gaseous N(OH) (name: hydroxonitrogen) was studied in ωB97M-V//ωB97X-D3(BJ), where its proportion of N 2p character in the vertically ionised molecular orbital equals 66 %, its proportion of O 2p character in the vertically ionised molecular orbital equals 34 % and its rms radius of the orbital vacated by ionization without geometry relaxation equals 1.1 Å.
Within PBEsol on HSE06 geometries, an Al-vacancy complex (Al_Si–V_Si) in Si (charge 0, spin 1/2, about C2h symmetry, nucleus: Si with 4 Si at 2.35 to 2.36 Å, 3.96 Å from the atom with the most spin, mean of 4 alike) (remark: sensitive to the k-mesh; the isotropic part lacks core polarization) is found to have an isotropic hyperfine constant a(²⁹Si) of -6.00 MHz and a silicon-29 dipolar hyperfine coupling constant (A∥ − A_iso)/2 of -2.75 MHz.
Within HSE06-D3//r2SCAN+rVV10, CoCp(CO)2 adsorbed on bare rutile SnO2(110) (coverage 0.78 per nm², intact) (remark: not checked against measurements; depends on the slab's thickness) is found to have an adsorption energy E_ads (negative = exothermic) of -1.72 eV.
Within r2SCAN-D4/SMD//B3LYP-D4 with no outer waters, the substitution of C2H4N4 for H2O in aqueous [Cu(H2O)6]²⁺ to form [Cu(C2H4N4)(H2O)5]²⁺ (ligand, in any protonation state: 3-amino-1,2,4-triazole) (remark: the same calculation in ωB97M-V/SMD missed its lab check; the method's mean absolute error on like measurements is 8.8 log units) is found to have a log10 of the association constant at 25 °C of 5.8.
gaseous WF2Cl2⁻ (doublet, anion of: dichlorodifluorotungsten) was studied in ωB97M-V//ωB97X-D3(BJ), where its electronic energy of the quartet relative to the doublet equals 0.19 eV.
a free pair of neutral chromium and osmium atoms (lowest electronic state found, head-on collision, by centre-of-mass energy) was studied in scalar-relativistic MP2 (remark: not checked against measurements; lacks spin-orbit coupling, which matters here; far from CCSD(T), as second order isn't enough), where its turning-point distance for a collision energy of 30 eV equals 1.234 Å.
The step along [1-11] on the (110) surface of NiAl (space group Pm-3m) (unreconstructed, one layer high, from the vicinal (4 3 -1) surface with terraces 8.2 Å wide) was studied in r2SCAN+rVV10 on rescaled PBEsol geometries (remark: such dipoles came out smaller than the few measured ones), where its step dipole moment per repeat unit (positive when it reduces the work function) equals 0.187 D.
a free-standing HfO2 slab (parent phase: monoclinic P21/c, orientation: (010), cation layers: 2) (bare) was studied in HSE06 on r2SCAN+rVV10 geometries (remark: not checked against measurements; it may have no barrier to the lower form; only metastable), where its surface energy per unit area (mean of both faces) equals 2.17 J m⁻², its ΔE vs. bulk monoclinic (P21/c) equals 1783.2 meV per cation and its magnitude of the vacuum-level step across the film equals 0.01 eV.
Within r2SCAN on r2SCAN+rVV10 geometries, a Cl atom (in C2H6ClSi; bonded to Si, and to Rh of the surface) of reacted SiMe2Cl2 (split into C2H6ClSi (on Rh) and Cl (on Rh)) on uncovered (111) face of rhodium (coverage 1.01 per nm²) (remark: other products may be lower) is found to have a ground-state Bader charge of Cl of -0.65 e, a q_Bader(Cl) with the core hole (hole charge included) of -0.07 e and a gain in QTAIM electron population of the adsorbate due to the core hole (exaggerates the charge transfer) of 0.64.
Within GGA-PBEsol, vacancy-assisted diffusion of substitutional Zn on Al sites in AlN (path: the lowest for long-range travel within one plane, charge -4) (remark: the pair may not be bound; a rival form or path lies close; not checked against measurements) is found to have a ΔVm (> 0 if the migration barrier rises under compression) of -1.7 Å3, a rate of change of the diffusion barrier with equibiaxial tensile strain in the (001) plane of 89 meV/%, a lower limit over orientations of the slope of hopping barrier versus tensile strain, uniaxial loading along [100] of -26 meV/% and a maximum strain derivative of the migration barrier over orientations, uniaxial stress along [100] (tensile strain positive) of 122 meV/%.
Within rev-vdW-DF2, SiH3SiH2 adsorbed on Cl-precovered Mo(110) with 8.9 Cl atoms per nm² (1.12 nm² cell) (remark: this method missed its lab check on clean surfaces; an adsorbed state may be short-lived) is found to have a formation energy with SiH4(g) and H2(g) as reference states of -0.03 eV and a shift in adsorption energy vs. the clean surface (positive if weaker) of 2.22 eV.
the protonolysis channel of the gas-phase MoF6 + HN(CH3)2 reaction leading to Mo(N(CH3)2)F5 + HF was studied in r2SCAN-D4//ωB97X-D3(BJ) (remark: the same calculation in ωB97M-V missed its lab check on activation energies), where its ΔH‡ (298 K, singlet path, vs. separated reactants) equals 40.7 kJ mol⁻¹.
C49 HfSi2 (space group Cmcm) ((010) top surface, current along [001], single crystal with fully diffuse surfaces) was studied in r2SCAN + a Boltzmann size-effect model (remark: not checked against measurements; its bulk resistivity comes from a calculation that missed its lab check), where its 295 K resistivity of a square nanowire, 5 nm × 5 nm cross-section equals 39.9 uOhm cm, its 295 K resistivity of a square nanowire, 10 nm × 10 nm cross-section equals 25.9 uOhm cm and its 295 K resistivity of a square nanowire, 20 nm × 20 nm cross-section equals 18.7 uOhm cm.
Ru(0001), with a quarter layer of O in hcp hollows (2×2) was studied in r2SCAN+rVV10, where its work function φ equals 5.29 eV.
Within HSE, interstitial Ar in anatase TiO2 (space group I41/amd) (remark: the carriers may be the host's own; a lower state may be missing; the guest may have taken a host atom's site; this method missed its lab check) is found to have a highest stable defect charge state of 2 e.
a free-standing (001) film of 6 cation layers cut from polar orthorhombic (Pca21) ZrO2 (polar axis c, with 2 NH3 taken up on each face per 27 Å² cell, faces named by its polarization as cut) was studied in LDA on r2SCAN+rVV10 geometries (remark: not checked against measurements), where its ΔE_bulk of the parent phase relative to the m-phase (P21/c) equals 40.1 meV per cation.
Within transition-state theory on HSE06-D3(BJ)//r2SCAN+rVV10, the reaction [C6H4N3]* + Hf(NMe2)4 → NMe2* + [C6H4N3]Hf(NMe2)3 (Hf(NMe2)4 = tetrakis(dimethylamido)hafnium) at a full inhibitor layer of benzotriazole (bound by benzotriazole + NH2* → C6H4N3* + NH3; 3.4 per nm²) on NH2/NH-terminated amorphous Si3N4 (4.3 NH2/nm², 4.3 NH/nm²) (1.16 nm² cell, gas at 10 Pa) (remark: not checked against measurements; from a constrained structure, not a true saddle; its edge-sharing tetrahedra may be unusually reactive; one patch of a glass that a learned potential made; the final products' energy is unknown; the slab has a lower form; with estimated vibrations) is found to have a log10 of the net rate per site in s⁻¹ at 150 °C, ignoring competing reactions of -40.6, a log10 of the net rate per site in s⁻¹ at 250 °C, ignoring competing reactions of -34.1 and a log10 of the net rate per site in s⁻¹ at 350 °C, ignoring competing reactions of -29.7.
a single Pb atom inserted into an organosilicate glass network (SiCOH) with a 2:3 ratio of methyl groups to Si atoms (charge +1, mean over cells) was studied in PBEsol on r2SCAN geometries (remark: not checked against measurements; the glass is a bond-switching model), where its barrier for 10 Å migration out of its deepest site equals 0.82 eV.
CO on amorphous SiO2 (4.1 F per nm²) (coverage 0.69 per nm², intact) was studied in r2SCAN+rVV10 (remark: one small patch, and a learned potential made the glass; the surface is metastable, as it has a lower form), where its minimum non-bonding separation of adsorbate C from surface O equals 2.93 Å and its largest adsorption-induced change in C-O bond length equals 0.001 Å.
Within PBE0-D3(BJ)//ωB97X-D3(BJ), Pt(PF3)3 + HCl → PtHCl(PF3)3 (gas phase, oxidative addition) (remark: the same calculation in ωB97M-V missed its lab check on activation energies) is found to have a ΔH‡ (298 K, singlet path, vs. separated reactants) of 42.1 kJ mol⁻¹.
Within r2SCAN-D4//ωB97X-D3(BJ), the formation of the BiI⁺/I⁻ ion pair in electron collisions with free BiI2 molecules (remark: not checked against measurements) is found to have a thermodynamic threshold (T = 0 K) of 6.61 eV.
An N atom (bonded to N and C) of intact adsorbed benzotriazole on clean α-Al2O3(0001) (coverage 0.73 per nm²) was studied in r2SCAN ΔSCF on r2SCAN+rVV10 geometries (remark: its lab check passed, but had no case like this; less sure, as electrons probably drifted into a level that the hole pulls down), where its binding energy Eb of the nitrogen 1s level with respect to the vacuum level of the surface without adsorbates (calibrated to one measured line) equals 404.98 eV.
Within ωB97M-V/SMD//B3LYP-D4, the aqueous oxidation of the Ge-H bond of GeH(GeH3)2-H (a cluster model of germanium) by H2O2 with H3O⁺ (3 further explicit waters, etchant at 1 mol/L, its parts already together, one-step oxidation) (remark: this method missed its lab check) is found to have a reactant complex (RC) electronic energy relative to infinitely separated reactants of -26.2 kJ mol⁻¹, an electronic energy of the transition state relative to the separated reactants (Ge-O forms, H-O forms, Ge-H breaks, O-O breaks and H transfer) of 79.5 kJ/mol and an E_elec(PC) rel. to isolated reactants of -413.0 kJ mol⁻¹.
Pt randomly substituted for Al in Pt2Al3 (space group P-3m1, No. 164) (6.0 per 100 lattice sites, or 10% of the Al sites) was studied in r2SCAN on PBEsol geometries, where its approx. Al share of PDOS(EF) equals 14 % and its approx. Pt share of PDOS(EF) equals 86 %.
The ligand transfer F* + Al(CH3)3 → CH3* + AlF(CH3)2, which hands CH3 to a top Ga atom (originally bonded to 3 F and 2 O; already with 2 CH3 in place of as many F; already 2.8 Å from its original site) on fluorinated β-Ga2O3 (010) surface with an F coverage of 11.6 nm⁻² (1.37 nm² cell) was studied in r2SCAN+rVV10 (remark: not checked against measurements; a surface atom is also pulled from its site; the surface is metastable, as it has a lower form), where its energy of the adsorbed products relative to the separated reactants, before desorption equals -1.49 eV.
Within scalar-relativistic MP2, a free pair of neutral phosphorus and gold atoms (lowest electronic state found, relative to the separate atoms) (remark: not checked against measurements) is found to have an interaction energy at a separation of 1.1 Å of 80.47 eV, an interaction energy at a separation of 1.2 Å of 49.63 eV, an interaction energy at a separation of 1.3 Å of 30.33 eV, an interaction energy at a separation of 1.4 Å of 18.01 eV, an interaction energy at a separation of 1.5 Å of 10.06 eV and an interaction energy at a separation of 1.6 Å of 4.932 eV.
An N atom (bonded to 2 H and N; one of 2 alike) of gaseous hydrazine (N2H4) (isolated molecule) was studied in r2SCAN ΔSCF on r2SCAN+rVV10 geometries, where its N 1s core-electron binding energy (CEBE) relative to vacuum after calibration to a single measured line equals 405.96 eV, its N 1s core-level shift with respect to N bound to 3 H atoms in gaseous NH3 equals 0.44 eV, its initial-state contribution to the N 1s core-level shift relative to N bonded to 3 H in gas-phase NH3 equals 0.80 eV and its final-state relaxation contribution to the N 1s chemical shift from nitrogen bonded to 3 hydrogen atoms in the free NH3 molecule equals -0.36 eV.
the gas-phase reaction SiH3Cl → SiH3 + Cl was studied in ωB97M(2)//PBE0-D3(BJ) (remark: not checked against measurements), where its enthalpy of reaction at 298 K equals 455.4 kJ mol⁻¹.
antipolar orthorhombic (Pbca) ZrO2 with Lu on 12.5% of the cation sites and Nb on 12.5% of the cation sites (stress-free, one quasi-random Zr24Lu4Nb4O64 cell) was studied in LDA (remark: not checked against measurements), where its energy relative to the polar orthorhombic Pca2_1 phase equals -13.2 meV per formula unit.
Within r2SCAN + T-matrix and Boltzmann transport, Sn substituting for Ge (Sn_Ge) in argutite (GeO2) (neutral, 1e20 defects/cm³, averaged over directions) (remark: this method missed its lab check) is found to have a κph at 300 K for a 20 nm phonon-boundary scattering length of 14.0 W m-1 K-1, a κph at 300 K for a 100 nm phonon-boundary scattering length of 24.5 W m-1 K-1 and a κph at 300 K for a 1000 nm phonon-boundary scattering length of 37.3 W m-1 K-1.
Within r2SCAN+rVV10//rev-vdW-DF2, CH3CH2C/Al3Sc(111) with mixed Al/Sc termination (remark: the same calculation in rev-vdW-DF2 missed its lab check) is found to have a formation energy with CH4(g) and H2(g) as reference states of 2.86 eV.
The reaction HfCp(OMe)3 → C8H13HfO3* + H* (by C-H scission; HfCp(OMe)3 = (cyclopentadienyl)trimethoxohafnium) at a full inhibitor layer of acetic acid (bound by AcOH → C2H3O2* + ½ H2; 7.4 per nm²), less one molecule per cell, on clean (110) facet of W (1.48 nm² cell, gas at 10 Pa) was studied in transition-state theory on rev-vdW-DF2//r2SCAN+rVV10 (remark: not checked against measurements; other bonds change too; with estimated vibrations), where its log10 of the net rate per site in s⁻¹ at 150 °C, ignoring competing reactions equals -24.1, its log10 of the net rate per site in s⁻¹ at 250 °C, ignoring competing reactions equals -20.9 and its log10 of the net rate per site in s⁻¹ at 350 °C, ignoring competing reactions equals -18.7.